Ir2 Sn3 (C2/c, monoclinic) was studied in DFT-r2SCAN, where its plasma frequency equals 2.65 eV, its root-mean-square Fermi velocity equals 4.12 ×10⁵ m/s, its product of resistivity and mean free path equals 32.3 ×10⁻¹⁶ Ω m², its minimum plasma frequency equals 2.42 eV, its maximum plasma energy ħω_p equals 2.94 eV and its resistivity scaling figure of merit ρλ for the best axis equals 27.0 ×10⁻¹⁶ Ω m². Hf2 Ir1 Rh5 (Pbam, orthorhombic) was studied in DFT-r2SCAN, where its plasma frequency equals 5.15 eV, its root-mean-square Fermi velocity equals 4.51 ×10⁵ m/s, its product of resistivity and mean free path equals 9.14 ×10⁻¹⁶ Ω m², its minimum plasma frequency equals 4.91 eV, its maximum plasma energy ħω_p equals 5.50 eV and its resistivity scaling figure of merit ρλ for the best axis equals 8.19 ×10⁻¹⁶ Ω m². Within DFT-r2SCAN, Ca3 Ga9 Rh2 (Immm, orthorhombic) is found to have a plasma frequency of 3.45 eV, a root-mean-square Fermi velocity of 4.30 ×10⁵ m/s, a product of resistivity and mean free path of 19.5 ×10⁻¹⁶ Ω m², a minimum plasma frequency of 2.70 eV, a maximum plasma energy ħω_p of 3.90 eV and a resistivity scaling figure of merit ρλ for the best axis of 15.8 ×10⁻¹⁶ Ω m². YbCd3O4 (Cmmm) was studied in DFT-r2SCAN, where its plasma frequency equals 2.34 eV, its root-mean-square Fermi velocity equals 2.05 ×10⁵ m/s, its product of resistivity and mean free path equals 45.0 ×10⁻¹⁶ Ω m², its minimum plasma frequency equals 2.18 eV, its maximum plasma energy ħω_p equals 2.42 eV and its resistivity scaling figure of merit ρλ for the best axis equals 40.8 ×10⁻¹⁶ Ω m². Ga2 Hf1 Zn2 (Cmcm, orthorhombic) was studied in DFT-r2SCAN, where its plasma frequency equals 5.27 eV, its root-mean-square Fermi velocity equals 7.83 ×10⁵ m/s, its product of resistivity and mean free path equals 14.7 ×10⁻¹⁶ Ω m², its minimum plasma frequency equals 3.41 eV, its maximum plasma energy ħω_p equals 6.32 eV and its resistivity scaling figure of merit ρλ for the best axis equals 10.0 ×10⁻¹⁶ Ω m². Within DFT-r2SCAN, In6 Sr1 Y1 (P4/mmm, tetragonal) is found to have a plasma frequency of 5.84 eV, a root-mean-square Fermi velocity of 8.44 ×10⁵ m/s, a product of resistivity and mean free path of 13.0 ×10⁻¹⁶ Ω m², a minimum plasma frequency of 5.74 eV, a maximum plasma energy ħω_p of 6.04 eV and a resistivity scaling figure of merit ρλ for the best axis of 12.4 ×10⁻¹⁶ Ω m². L12 PdCu3 was studied in DFT-r2SCAN, where its plasma frequency equals 7.23 eV, its root-mean-square Fermi velocity equals 8.03 ×10⁵ m/s and its product of resistivity and mean free path equals 8.19 ×10⁻¹⁶ Ω m². Within DFT-r2SCAN, Ti7Rh (Immm) is found to have a plasma frequency of 2.77 eV, a root-mean-square Fermi velocity of 2.16 ×10⁵ m/s, a product of resistivity and mean free path of 15.2 ×10⁻¹⁶ Ω m², a minimum plasma frequency of 2.04 eV, a maximum plasma energy ħω_p of 3.53 eV and a resistivity scaling figure of merit ρλ for the best axis of 9.87 ×10⁻¹⁶ Ω m². Al4 Au1 Ni1 (P4/mmm, tetragonal) was studied in DFT-r2SCAN, where its plasma frequency equals 6.82 eV, its root-mean-square Fermi velocity equals 9.27 ×10⁵ m/s, its product of resistivity and mean free path equals 10.4 ×10⁻¹⁶ Ω m², its minimum plasma frequency equals 6.32 eV, its maximum plasma energy ħω_p equals 7.06 eV and its resistivity scaling figure of merit ρλ for the best axis equals 9.75 ×10⁻¹⁶ Ω m². Co1 Rh2 Sc4 (R-3m, rhombohedral) was studied in DFT-r2SCAN, where its plasma frequency equals 2.50 eV, its root-mean-square Fermi velocity equals 2.78 ×10⁵ m/s, its product of resistivity and mean free path equals 24.2 ×10⁻¹⁶ Ω m², its minimum plasma frequency equals 2.49 eV, its maximum plasma energy ħω_p equals 2.52 eV and its resistivity scaling figure of merit ρλ for the best axis equals 23.5 ×10⁻¹⁶ Ω m². Sc3PdAl2 (P4/mmm) was studied in DFT-r2SCAN, where its plasma frequency equals 3.57 eV, its root-mean-square Fermi velocity equals 4.77 ×10⁵ m/s, its product of resistivity and mean free path equals 19.2 ×10⁻¹⁶ Ω m², its minimum plasma frequency equals 3.11 eV, its maximum plasma energy ħω_p equals 3.78 eV and its resistivity scaling figure of merit ρλ for the best axis equals 16.8 ×10⁻¹⁶ Ω m². Cu1 In1 (P6/mmm, hexagonal) was studied in DFT-r2SCAN, where its plasma frequency equals 6.58 eV, its root-mean-square Fermi velocity equals 9.83 ×10⁵ m/s, its product of resistivity and mean free path equals 11.6 ×10⁻¹⁶ Ω m², its minimum plasma frequency equals 6.30 eV, its maximum plasma energy ħω_p equals 7.12 eV and its resistivity scaling figure of merit ρλ for the best axis equals 10.3 ×10⁻¹⁶ Ω m². La6 O12 Pa1 (R-3, rhombohedral) was studied in DFT-r2SCAN, where its plasma frequency equals 0.67 eV, its root-mean-square Fermi velocity equals 0.69 ×10⁵ m/s, its product of resistivity and mean free path equals 80.6 ×10⁻¹⁶ Ω m², its minimum plasma frequency equals 0.37 eV, its maximum plasma energy ħω_p equals 0.78 eV and its resistivity scaling figure of merit ρλ for the best axis equals 60.6 ×10⁻¹⁶ Ω m². Ti2Bi (I4/mmm) was studied in DFT-r2SCAN, where its plasma frequency equals 2.70 eV, its root-mean-square Fermi velocity equals 3.47 ×10⁵ m/s, its product of resistivity and mean free path equals 25.4 ×10⁻¹⁶ Ω m², its minimum plasma frequency equals 1.07 eV, its maximum plasma energy ħω_p equals 3.22 eV and its resistivity scaling figure of merit ρλ for the best axis equals 18.2 ×10⁻¹⁶ Ω m². Ru5 V2 W1 (Pbam, orthorhombic) was studied in DFT-r2SCAN, where its plasma frequency equals 3.10 eV, its root-mean-square Fermi velocity equals 3.35 ×10⁵ m/s, its product of resistivity and mean free path equals 18.7 ×10⁻¹⁶ Ω m², its minimum plasma frequency equals 2.96 eV, its maximum plasma energy ħω_p equals 3.30 eV and its resistivity scaling figure of merit ρλ for the best axis equals 16.7 ×10⁻¹⁶ Ω m². TiPd2Pt (Amm2) was studied in DFT-r2SCAN, where its plasma frequency equals 2.45 eV, its root-mean-square Fermi velocity equals 3.41 ×10⁵ m/s, its product of resistivity and mean free path equals 36.1 ×10⁻¹⁶ Ω m², its minimum plasma frequency equals 2.40 eV, its maximum plasma energy ħω_p equals 2.54 eV and its resistivity scaling figure of merit ρλ for the best axis equals 30.3 ×10⁻¹⁶ Ω m². Au9 Mn1 Pd2 (P4/mmm, tetragonal) was studied in DFT-r2SCAN, where its plasma frequency equals 5.71 eV, its root-mean-square Fermi velocity equals 8.00 ×10⁵ m/s, its product of resistivity and mean free path equals 13.4 ×10⁻¹⁶ Ω m², its minimum plasma frequency equals 5.41 eV, its maximum plasma energy ħω_p equals 5.86 eV and its resistivity scaling figure of merit ρλ for the best axis equals 12.9 ×10⁻¹⁶ Ω m². Ag6 Cd1 F12 (R-3, rhombohedral) was studied in DFT-r2SCAN, where its plasma frequency equals 0.57 eV, its root-mean-square Fermi velocity equals 0.72 ×10⁵ m/s, its product of resistivity and mean free path equals 115 ×10⁻¹⁶ Ω m², its minimum plasma frequency equals 0.47 eV, its maximum plasma energy ħω_p equals 0.62 eV and its resistivity scaling figure of merit ρλ for the best axis equals 102 ×10⁻¹⁶ Ω m². B4 La5 Rh15 (P4/mmm, tetragonal) was studied in DFT-r2SCAN, where its plasma frequency equals 3.21 eV, its root-mean-square Fermi velocity equals 2.87 ×10⁵ m/s, its product of resistivity and mean free path equals 15.7 ×10⁻¹⁶ Ω m², its minimum plasma frequency equals 2.44 eV, its maximum plasma energy ħω_p equals 3.53 eV and its resistivity scaling figure of merit ρλ for the best axis equals 12.7 ×10⁻¹⁶ Ω m². Within DFT-r2SCAN, Al6 Fe1 Ir5 (Cmmm, orthorhombic) is found to have a plasma frequency of 5.01 eV, a root-mean-square Fermi velocity of 10.6 ×10⁵ m/s, a product of resistivity and mean free path of 21.2 ×10⁻¹⁶ Ω m², a minimum plasma frequency of 4.94 eV, a maximum plasma energy ħω_p of 5.06 eV and a resistivity scaling figure of merit ρλ for the best axis of 20.5 ×10⁻¹⁶ Ω m². Within DFT-r2SCAN, CoAuTe2 (R-3m) is found to have a plasma frequency of 1.94 eV, a root-mean-square Fermi velocity of 3.62 ×10⁵ m/s, a product of resistivity and mean free path of 51.2 ×10⁻¹⁶ Ω m², a minimum plasma frequency of 1.90 eV, a maximum plasma energy ħω_p of 1.96 eV and a resistivity scaling figure of merit ρλ for the best axis of 51.0 ×10⁻¹⁶ Ω m². Ag4Au5In (P4/mmm) was studied in DFT-r2SCAN, where its plasma frequency equals 7.67 eV, its root-mean-square Fermi velocity equals 11.5 ×10⁵ m/s, its product of resistivity and mean free path equals 10.3 ×10⁻¹⁶ Ω m², its minimum plasma frequency equals 7.65 eV, its maximum plasma energy ħω_p equals 7.68 eV and its resistivity scaling figure of merit ρλ for the best axis equals 10.2 ×10⁻¹⁶ Ω m². Al2 Ir1 Sr1 (R-3m, rhombohedral) was studied in DFT-r2SCAN, where its plasma frequency equals 4.63 eV, its root-mean-square Fermi velocity equals 7.65 ×10⁵ m/s, its product of resistivity and mean free path equals 19.5 ×10⁻¹⁶ Ω m², its minimum plasma frequency equals 1.06 eV, its maximum plasma energy ħω_p equals 5.63 eV and its resistivity scaling figure of merit ρλ for the best axis equals 13.5 ×10⁻¹⁶ Ω m². Ge1 Rh5 Ti2 (Pbam, orthorhombic) was studied in DFT-r2SCAN, where its plasma frequency equals 2.63 eV, its root-mean-square Fermi velocity equals 2.91 ×10⁵ m/s, its product of resistivity and mean free path equals 22.0 ×10⁻¹⁶ Ω m², its minimum plasma frequency equals 1.97 eV, its maximum plasma energy ħω_p equals 3.17 eV and its resistivity scaling figure of merit ρλ for the best axis equals 15.5 ×10⁻¹⁶ Ω m².